Calculated properties

a free-standing (001) film of 6 cation layers cut from monoclinic (P21/c) HfO2, 2×1 cell, bare; r2SCAN+rVV10 (remark: the same calculation in HSE06 missed its lab check; the k-mesh can miss a band edge); average bulk-referenced IP of the two surfaces 7.78 eV